Calculations on hexagonal InGa3Te4 (space group P63mc, hexagonal) with HSE06+D3(BJ) yield a theoretical largest energy gap near the Fermi level of 0.940 eV and a theoretical E_gap (HOMO-LUMO) of 0.940 eV.
Calculations on orthorhombic ZrFeOs2B2 (space group Cmmm, orthorhombic) with MACE-MPA-0 (machine-learned potential) yield a bulk modulus B0 of 230 GPa.